GeTi2 (space group P4/nmm) | MACE-MPA-0 (machine-learned potential) | ΔEf: -0.61 eV atom⁻¹